crystal  system  functional  remark  stacking energy relative to AbA BcB [meV per unit cell]  vdW gap d<sub>vdW</sub> (atomic plane to atomic plane) [Å]
bilayer of H-WSTe (Te-W-S from the bottom) on H-WSTe (S-W-Te from the bottom) in AbA AbA stacking  atomic planes listed from the bottom, A/B/C for anions and a/b/c for cations  DFT (LDA)  not checked against measurements  61.83  4.214